Formula & Symmetry & System & Method & Remark & Result \\
\hline
Pd4TiMg & Cmmm & on the lattice of MgTiAu4 & HSE12 & - & density of states within about 0.2 eV of the Fermi energy 0.356 states/eV per atom \\
ZnIrY2 & P4/mmm & - & DFT-PBEsol & - & density of states within about 0.2 eV of the Fermi energy 0.621 states/eV per atom \\
SnIn2Cu6Sb & Pmm2 & on the lattice of Ni6In2SnSb & DFT-PBEsol & - & density of states within about 0.2 eV of the Fermi energy 0.284 states/eV per atom \\
Ni2Pd2Co & I4mm & - & HSE12 & - & density of states within about 0.2 eV of the Fermi energy 0.324 states/eV per atom; spin polarisation near the Fermi level -39.70 %; largest local magnetic moment (spin contribution) 2.337 μB \\
PtNb & P2/m & +2.25% shear strain between [001] and [010] & DFT-PBEsol & - & density of states within about 0.2 eV of the Fermi energy 0.561 states/eV per atom; strain energy per atom 2.489 meV/atom; tangential stress 2.221 GPa \\
URhIn & P-62m & - & N12 & - & density of states within about 0.2 eV of the Fermi energy 2.026 states/eV per atom; spin polarisation near the Fermi level 53.12 %; largest local magnetic moment (spin contribution) 2.009 μB \\
Al6CuSb2 & P-62m & - & DFT (r2SCAN) & doubtful & density of states within about 0.2 eV of the Fermi energy 0.395 states/eV per atom \\
Mo2VRuN2 & Amm2 & - & DFT (LDA) & - & density of states within about 0.2 eV of the Fermi energy 0.955 states/eV per atom \\
Al5Zn3Sr2 & P-4m2 & +3% biaxial strain in the (110) plane & r2SCAN-L & - & density of states within about 0.2 eV of the Fermi energy 0.374 states/eV per atom; strain energy per atom 11.38 meV/atom; avg. in-plane stress (+ = tension) 3.126 GPa \\
InNi2PdSb & P3m1 & +3% biaxial strain in the (0001) plane & DFT-PBEsol & - & density of states within about 0.2 eV of the Fermi energy 0.550 states/eV per atom; strain energy per atom 25.54 meV/atom; avg. in-plane stress (+ = tension) 8.033 GPa \\
SnS3 & P4/nmm & - & MS2 & - & density of states within about 0.2 eV of the Fermi energy 0.258 states/eV per atom \\
TaSe2 & Fmm2 & +2% biaxial strain in the (010) plane, other dimensions held & rVV10 & - & density of states within about 0.2 eV of the Fermi energy 0.899 states/eV per atom; ⟨v_F⟩ 2.383 10⁵ m/s; strain energy per atom 10.90 meV/atom; avg. in-plane stress (+ = tension) 3.607 GPa \\
AlV2N & P6_3/mmc & on the lattice of Ti2AlN & r2SCAN+rVV10 & - & density of states within about 0.2 eV of the Fermi energy 0.795 states/eV per atom \\
Co3Zn2Ga & P-3m1 & - & DFT (LDA) & - & density of states within about 0.2 eV of the Fermi energy 1.120 states/eV per atom \\
Y2C electride & R-3m & +3.6% shear strain between [0001] and [11-20] & revTPSS & - & density of states within about 0.2 eV of the Fermi energy 0.904 states/eV per atom; ⟨v_F⟩ 2.087 10⁵ m/s \\
Ag7In & Fm-3m & - & hybrid DFT (HSE06) & - & density of states within about 0.2 eV of the Fermi energy 0.162 states/eV per atom \\